DFT results

FePd3 (P63/mmc, no. 194) by GGA-PBEsol → intrinsic (phonon-limited) resistivity along the easy transport direction at 300 K 4.05 μΩ·cm, mean spin polarisation of the phonon-limited current 93 %, magnitude of the mean spin polarization P of the phonon-limited conductivity 93 %, maximum spin polarization of the phonon-limited current over all directions 96 %
Zr2B2N (R-3m, no. 166), spin-orbit: if heavy by r2SCAN meta-GGA → intrinsic (phonon-limited) resistivity along the easy transport direction at 300 K 12.08 μΩ·cm, maximum-to-minimum directional resistivity ratio 1.06, r2SCAN Ziman electron-phonon resistivity at 77 K, SOC-corrected where applicable 0.82 μΩ·cm, r2SCAN phonon-limited temperature coefficient of resistivity α at 300 K with any correction for spin-orbit coupling 0.470 % per K, Drude relaxation time at 300 K (r2SCAN, with any spin-orbit correction) 11.3 fs, Drude plasma energy at the r2SCAN level, with any correction for the spin-orbit interaction 5.88 eV
CaMgNi2H6 (Fm-3m, no. 225) by GGA-PBEsol → intrinsic (phonon-limited) resistivity along the easy transport direction at 300 K 5.97 μΩ·cm, maximum-to-minimum directional resistivity ratio 1.00, electron-phonon resistivity at 77 K in the Ziman approximation 0.29 μΩ·cm, temperature coefficient of resistivity (TCR) due to electron-phonon scattering at 300 K 0.636 % per K, electron momentum relaxation time at 300 K (Drude model) 27.1 fs, ħω_p (PBEsol) 5.50 eV
CsCu4S3 (P4/mmm, no. 123) by r2SCAN meta-GGA → intrinsic (phonon-limited) resistivity along the easy transport direction at 300 K 68.55 μΩ·cm, maximum-to-minimum directional resistivity ratio 17.35, r2SCAN electron-phonon resistivity at 77 K in the Ziman approximation 19.46 μΩ·cm, phonon-limited (1/ρ)(dρ/dT) at T = 300 K from r2SCAN 0.352 % per K, r2SCAN Drude scattering time τ at 300 K 12.1 fs, ħω_p (r²SCAN) 2.01 eV
Zr3B4N (P-6m2), spin-orbit: if heavy by r2SCAN meta-GGA → intrinsic (phonon-limited) resistivity along the easy transport direction at 300 K 22.86 μΩ·cm, maximum-to-minimum directional resistivity ratio 1.11, r2SCAN Ziman electron-phonon resistivity at 77 K, SOC-corrected where applicable 1.61 μΩ·cm, r2SCAN phonon-limited temperature coefficient of resistivity α at 300 K with any correction for spin-orbit coupling 0.466 % per K, Drude relaxation time at 300 K (r2SCAN, with any spin-orbit correction) 16.9 fs, Drude plasma energy at the r2SCAN level, with any correction for the spin-orbit interaction 3.50 eV
MnFeCo4AlSi (P4/mmm) by GGA-PBEsol → intrinsic (phonon-limited) resistivity along the easy transport direction at 300 K 9.89 μΩ·cm, mean spin polarisation of the phonon-limited current 73 %, magnitude of the mean spin polarization P of the phonon-limited conductivity 73 %, maximum spin polarization of the phonon-limited current over all directions 73 %
Pd6Zn7 (Immm, no. 71), spin-orbit: if heavy by r2SCAN meta-GGA → intrinsic (phonon-limited) resistivity along the easy transport direction at 300 K 4.08 μΩ·cm, maximum-to-minimum directional resistivity ratio 2.03, r2SCAN Ziman electron-phonon resistivity at 77 K, SOC-corrected where applicable 1.10 μΩ·cm, r2SCAN phonon-limited temperature coefficient of resistivity α at 300 K with any correction for spin-orbit coupling 0.351 % per K, Drude relaxation time at 300 K (r2SCAN, with any spin-orbit correction) 18.8 fs, Drude plasma energy at the r2SCAN level, with any correction for the spin-orbit interaction 6.65 eV
Ti4Ag9C3 (R-3m, no. 166) by r2SCAN meta-GGA → intrinsic (phonon-limited) resistivity along the easy transport direction at 300 K 7.60 μΩ·cm